Q: What does HSE06 give for a bromine dopant on a fluorine site (Br_{F}) (site 2 of 2) in Sr2ZnTe2F2 in P-4m2, no. 115 (1 in 8)?
A: The calculated widest band gap in the vicinity of the Fermi level is 2.543 eV and the calculated ε(lowest unoccupied) − ε(highest occupied) is 2.543 eV.

Task: estimate the PBEsol result for a chlorine dopant on an iodine site (Cl_{I}) (site 2 of 2) in a sheet of Bi2SSeI2 (1 in 12) (remark: doubtful).
Answer: conduction band minimum below the vacuum level 4.49 eV

Q: What does SG4 give for Y3Ge4 in Cmcm?
A: The ΔHf is -0.92 eV atom⁻¹.

Task: estimate the PBEsol result for SrZnOTe(11-20) surface in P63mc, no. 186 (6.2 Å film).
Answer: γ_surf 0.52 J/m^2

Q: What does rVV10 give for a lutetium dopant on a vanadium site (Lu_{V}) (5-fold site) in V2O5 in P-1, no. 2 (1 in 8)?
A: The largest local magnetic moment (spin contribution) is 0.917 μ_B.

Q: What does OFR2 give for Pb substituting for Ga (14-fold site) in YRuGa3 in Pm-3m (1 in 18)?
A: The density of states within about 0.4 eV of the Fermi energy is 0.400 states/eV per atom.

Q: What does PET-MAD-S 1.6 (machine-learned potential) give for La2Cu3Si(10-10) surface in P63/mmc, no. 194 (9.5 Å film)?
A: The γ_surf is 1.03 J/m^2.

Task: estimate the vdW-DF result for La2HfRuAs2O2 in P-4m2.
Answer: density of states within about 0.4 eV of the Fermi energy 0.275 states/eV per atom

Task: estimate the r²SCAN result for Sc2Mn3Ge in P63/mmc, no. 194.
Answer: density of states within about 0.4 eV of the Fermi energy 0.780 states/eV per atom

Q: What does PBEsol+DMFT give for neutral manganese on the gold site (Mn_{Au}) in Mn2AuS4 in Fd-3m, no. 227 (28-atom cell)?
A: The largest long-lived d-shell local moment in the paramagnetic state is 3.992 μ_B and the largest instantaneous d-electron local moment is 4.102 μ_B.

Task: estimate the PBEsol result for ordered Hf0.8Zr0.2C(110) surface in I4/m, no. 87 (15.5 Å film).
Answer: γ_surf 2.95 J/m^2

Q: What does r²SCAN give for WGeSi in P4mm, no. 99?
A: The a-axis lattice constant is 3.268 Å and the unit-cell edge length c is 16.00 Å.